DFT results

## zinc-blende InP (F4̄3m), oxygen at the phosphorus position, charge -1, no free-carrier scattering, 1e20 defects/cm³
HSE06 (partly with r²SCAN force constants) + T-matrix and Boltzmann transport results
remark: the same calculation in r2SCAN missed its lab check on dopants that give free carriers; from a small supercell, whose images affect the defect strongly
mean inverse phonon lifetime at 0.5 THz from the defect mass difference alone: 0.00076 ns⁻¹
mean inverse phonon lifetime at 1 THz from the defect mass difference alone: 0.014 ns⁻¹
mean inverse phonon lifetime at 1.5 THz from the defect mass difference alone: 0.11 ns⁻¹
mean inverse phonon lifetime at 2 THz from the defect mass difference alone: 0.60 ns⁻¹
mean inverse phonon lifetime at 3 THz from the defect mass difference alone: 0.54 ns⁻¹

## free-standing (100)-oriented film of polar orthorhombic HfO₂ (Pmn21, 3 cation layers thick), indexed on a 3.4 × 5.1 × 3.8 Å cell, bare
r²SCAN+rVV10 results
remark: this method missed its lab check; it may have no barrier to the lower form; only metastable
(d_1,2 − d_bulk)/d_bulk for cation planes numbered from the surface (mean over both sides of the slab): -6.9 %

## the gas-phase dissociative electron attachment e⁻ + Co(CO)3 → Co(CO)2⁻ + CO
ωB97M-V//ωB97X-D3(BJ) results
remark: not checked against measurements; a ground state's spin is unsure; spin-contaminated
thermodynamic energy threshold E_thr at 0 K: 0.45 eV

## gas-phase reaction Ru(chd)(CO)2 + B(OH)(OSiH3)2 → RuH(OB(OSiH3)2)(chd)(CO)2, second reactant: a molecular model of boron's hydroxyl; surface modeled: silica; chd: 1,3-cyclohexadiene
transition-state theory with Eckart tunneling on r²SCAN-D4//ωB97X-D3(BJ) results
remark: not checked against measurements
log10 of the high-pressure-limit rate constant (cm³ molecule⁻¹ s⁻¹) at 100 °C: -25.2
log10 of the high-pressure-limit rate constant (cm³ molecule⁻¹ s⁻¹) at 200 °C: -23.4
log10 of the high-pressure-limit rate constant (cm³ molecule⁻¹ s⁻¹) at 300 °C: -22.2
log10 of the high-pressure-limit rate constant (cm³ molecule⁻¹ s⁻¹) at 400 °C: -21.3

## N(O) substitutional point defect at the 180° domain wall with (010) wall plane in FE orthorhombic Pca2_1 Hf₀.₅Zr₀.₅O₂, with the tetragonal pattern kept and the polar layers in register, cations ordered in planes that alternate along c, charge -1, defect at (0.25, 0.25, 0.25) of the non-polar parent's cell, 4-fold O site, one defect per 53 Å² of wall
LDA on r²SCAN+rVV10 geometries results
remark: not checked against measurements; uncorrected for its images' field, which can attract the wall
defect–wall interaction energy, with attraction counted as positive: 0.006 eV
abs(E_domain 1 − E_domain 2) of the defect: 0.006 eV

## SiH₃N(CH₃)₂ adsorbate on Mo₃Si(110), Si-terminated
rev-vdW-DF2 results
remark: this method missed its lab check
adsorption energy (negative values indicate binding): -2.26 eV
formation energy referenced to gas-phase CH₄, NH₃, SiH₄ and H₂: -0.64 eV

## gas-phase dissociative electron attachment e⁻ + SiH(NHtBu) → Si(NHtBu) + H⁻
r²SCAN-D4//ωB97X-D3(BJ) results
remark: not checked against measurements
thermodynamic energy threshold E_thr at 0 K: 2.39 eV

## reaction Zr(N(CH3)2)4* + H* → Zr(N(CH3)2)3* + HN(CH3)2* on Si-terminated ZrSi2(021) (axes c < a < b)
optB88-vdW//rev-vdW-DF2 results
remark: this method puts whole depositions too far uphill
ΔrE for separately adsorbed species: 0.04 eV

## (101) surface of α-cristobalite SiO₂ at a coverage of 4.9 NH₂ nm⁻², reaction N-H* + AlMe3 → N-AlMe2* + CH4 (first ligand exchange), 1.63 nm² cell
RPBE//r²SCAN+rVV10 results
remark: not checked against measurements; the surface is metastable, as it has a lower form
adsorption energy prior to reaction (negative values indicate binding): -0.64 eV
E_rxn (non-interacting reactants to non-interacting products): -0.88 eV
final-state energy with the by-product desorbed, referenced to the isolated reactants (best site found): -1.40 eV
ΔE_rxn from separated reactants to products still adsorbed on the surface: -0.72 eV
desorption energy E_des of the gaseous product: -0.16 eV

## fluorinated wurtzite ZnO(10-10), with 11.9 F per nm², ligand transfer F* + SiCl2(CH3)2 → Cl* + SiFCl(CH3)2, which hands Cl to a top Zn atom (originally bonded to 4 F and 1 O), 1.34 nm² cell
HSE06-D3(BJ)//r²SCAN+rVV10 results
remark: not checked against measurements; the surface is metastable, as it has a lower form
pre-reaction adsorption energy, negative for a bound state: -0.66 eV
energy of the separated products relative to the separated reactants: -1.02 eV
reaction energy to the adsorbed products, referenced to the separated reactants, excluding desorption: -1.49 eV
desorption energy (E_des) of the gas-phase product: 0.47 eV

## clean Si₀.₂₅Ge₀.₇₅(001) 2x1, reaction SiH3CH3(g) → SiH2CH3* + H* (dissociative adsorption) at the two atoms of one dimer (bare Si and bare Si), 2.51 nm² cell
transition-state theory on RPBE//r²SCAN+rVV10 results
remark: r2SCAN+rVV10 missed its lab check on barriers; one random arrangement of the alloy
log10 of the reaction rate per free site in s⁻¹ from the gas at 1 Torr and 300 °C: -1.8
log10 of the reaction rate per free site in s⁻¹ from the gas at 1 Torr and 400 °C: -1.2
log10 of the reaction rate per free site in s⁻¹ from the gas at 1 Torr and 500 °C: -0.8

## parallel bilayer of H-MoTe2 midway between AbA BcB and AbA CaC stacking, at -2% biaxial strain, sites lettered from the bottom, anions in capitals
r²SCAN+rVV10 results
remark: not checked against measurements
ΔE_tot w.r.t. AbA BcB stacking: 16.48 meV per unit cell
van der Waals gap (distance between facing atomic planes): 3.741 Å

## Pt2Al3 (P-3m1), jump of one host Al atom into a neighboring Al vacancy, 3.04 Å jump with fractional vector 0.33, 0.67, -0.35, from the 1a Al site to the 2d Al site
RPBE results
remark: not checked against measurements
migration barrier: 0.75 eV
reverse migration barrier: 1.12 eV

## 4H-SiC, defect pair of nitrogen at the carbon position and the hydrogen interstitial, 4H polytype, charge +1, spin 1/2, on the quasi-cubic site of C, about Cs symmetry, nucleus: C with 4 Si at 1.87 to 1.90 Å, 2.32 Å from the atom with the most spin, mean of 2 alike
HSE06 hybrid DFT results
remark: this charge is never the stable one
¹³C Fermi contact term a: 17.1 MHz
dipolar part of the ¹³C hyperfine interaction, (A∥ − A_iso)/2: 4.76 MHz
N↑ − N↓ in the atom's Voronoi cell: 0.042 electrons
Ns↑ − Ns↓ in the atom's PAW sphere: 0.003 electrons
integrated p spin density inside the atomic PAW sphere: 0.022 electrons

## Re (P6₃/mmc), copper diffusion via vacancies, on Re's site, paired with a vacancy of Re
r2SCAN meta-GGA results
QTAIM charge of Cu in the ground-state configuration: -0.13 e
m_Cu, lowest-energy state: 0.0 Bohr magnetons
ΔV_rel (ground state): -7.6 Å3
shortest Cu-Re distance in the lowest-energy state: 2.70 Å

## SiH3(NMe2) adsorbed on W(110), with half a layer of O in threefold hollows (2×1), coverage 0.88 per nm², intact
vdW-DF2 results
remark: partly dissociated, with a bond stretched by over 18%; at best metastable, as a reacted form is lower in r2SCAN+rVV10
shortest adsorbate–surface Si–W distance: 2.64 Å

## electron-induced loss of a singly charged bromine cation from gas-phase MoCl₃Br₂ leaving neutral MoCl₃Br and 2 free electrons
PBE0-D3(BJ)//ωB97X-D3(BJ) results
remark: not checked against measurements
thermodynamic energy threshold E_thr at 0 K: 13.02 eV

## rutile-structured TiO₂, (101) film clamped to the lattice of IrO2, space group P21/c, the ideal rutile cell's axes
DFT (PBEsol) results
remark: the same calculation in r2SCAN+rVV10 missed its lab check; r2SCAN+rVV10 missed a lab check of how strain shifts anatase's soft mode; undoped rutile TiO2 comes out much too soft
soft phonon frequency for polarization along a: 80 1/cm
soft phonon frequency for polarization along b: 125 1/cm
soft TO mode frequency for E ∥ c: 80 1/cm
soft-mode fraction of the ionic dielectric constant along a: 0.58
fraction of the b-axis ionic permittivity due to the soft mode: 0.95
ratio of the soft-mode dielectric strength to the ionic permittivity along c: 0.66

## alpha-Ga₂O₃ (R3̄c), arsenic at the oxygen position, charge -1, no free-carrier scattering, averaged over directions
r²SCAN + T-matrix and Boltzmann transport results
remark: this method missed its lab check on dopants that give free carriers; the defect's scattering is probably a little low
300 K lattice thermal conductivity at a defect density of 1E17 cm-3: 16.3 W m-1 K-1
phonon thermal conductivity at room temperature and a defect density of 1 × 10¹⁸ cm⁻³: 16.2 W m-1 K-1
κ_lat(300 K) at a defect concentration of 1×10¹⁹ cm⁻³: 15.4 W m-1 K-1
300 K lattice thermal conductivity at a defect density of 1E20 cm-3: 11.4 W m-1 K-1
κL at room temperature with 1 × 10²¹ defects/cm³: 5.62 W m-1 K-1

## non-crystalline In–Ga–Zn oxide with [In]:[Ga]:[Zn] = 1:2:1, Zn atom (bonded to 4 O at 1.93 to 2.05 Å), defect-free, quenched sample 3
HSE06 on r²SCAN geometries results
remark: such values missed their lab check; a learned potential made the glass
C_Q (e²qQ/h) of ⁶⁷Zn: 15.3 MHz

## Al₄Ca (I4/mmm), vacant aluminum site
r2SCAN meta-GGA results
remark: not checked against measurements
saddle-point volume minus initial-state volume for a basal-plane jump: -4.1 Å3
ν* (Vineyard), ⊥ c: 4.1 THz
modulus of the saddle-point imaginary phonon frequency for migration perpendicular to the c axis: 2.1 THz

## bond cleavage in gaseous ReOBr⁻ yielding ReBr⁻ and a neutral O atom
ωB97M-V//ωB97X-D3(BJ) results
remark: not checked against measurements; includes a large, rough spin-orbit shift
dissociation energy (T = 0 K): 6.83 eV

## zinc-blende GaAs, silicon at the arsenic position, in the growth that favours it most, with chemical potentials relative to the elements of 0 eV for Si and -0.9 eV for As
r²SCAN with HSE06 band edges + a hydrogenic model with r²SCAN's band mass results
remark: not checked against measurements
defect formation energy of the 0 charge state for EF at the valence band edge: 0.92 eV

## SOCl₂(ads) on freestanding ML-MoS₂, coverage 0.72 per nm², intact
rev-vdW-DF2//r²SCAN+rVV10 results
remark: not checked against measurements
E_ads (negative for stable adsorption): -0.35 eV

## non-crystalline In–Ga–Zn oxide with [In]:[Ga]:[Zn] = 3:1:1, In atom (bonded to 5 O at 2.06 to 2.18 Å), defect-free, quenched sample 3
r²SCAN with semicore states results
remark: such values missed their lab check, which had only other elements; a learned potential made the glass
¹¹⁵In C_Q: 288 MHz

## amorphous MoO3 with 4.1 OH per nm² (a model of molybdenum's native oxide), MoO2Cl2 adsorbed on a full inhibitor layer of aniline (bound by aniline + OH* → C6H6N* + H2O; 2.7 per nm²), 1.46 nm² cell
optB88-vdW//r²SCAN+rVV10 results
remark: not checked against measurements; one patch of a glass that a learned potential made
energy of molecular adsorption, with negative values meaning bound: -0.98 eV

## gaseous TiFCl2⁻, triplet, anion of: dichlorofluorotitanium
ωB97X-D3(BJ) results
distance between the titanium and fluorine atoms: 1.853 Å
Ti(center)–Cl(ligand) distance: 2.361 Å
θ_Cl-Ti-Cl: 115 degrees
Cl–Ti–F angle: 123 degrees

## gas-phase dissociative ionization e⁻ + GaCl(OMe) → GaCl⁺ + OCH3 + 2 e⁻
PBE0-D3(BJ)//ωB97X-D3(BJ) results
remark: not checked against measurements
thermodynamic energy threshold E_thr at 0 K: 11.20 eV

## the gas-phase reaction SH2 → S + H2
r²SCAN-D4//PBE0-D3(BJ) results
remark: not checked against measurements
ΔH(298 K) of reaction: 303.3 kJ mol⁻¹

## amorphous Si₃N₄ surface with 4.3 F atoms and 4.3 NH groups per nm², MoCl5 adsorbed, 1.16 nm² cell, gas at 10 Pa
transition-state theory on rev-vdW-DF2//r²SCAN+rVV10 results
remark: not checked against measurements; one patch of a glass that a learned potential made; the slab has a lower form
log10 θeq of the intact molecule at 250 °C, neglecting reactions: -6.6

## gas-phase dissociation Si(allyl)Me3⁺ → Si(allyl)Me2 + CH3⁺
ωB97M-V//ωB97X-D3(BJ) results
remark: not checked against measurements
dissociation energy (T = 0 K): 5.40 eV

## SiO adsorbate on TaSi₂(101̄2), Si-terminated
optB88-vdW//rev-vdW-DF2 results
remark: the same calculation in rev-vdW-DF2 missed its lab check
adsorption energy (negative values indicate binding): -2.58 eV
formation energy (gas-phase references: H₂O, SiH₄, H₂): -1.35 eV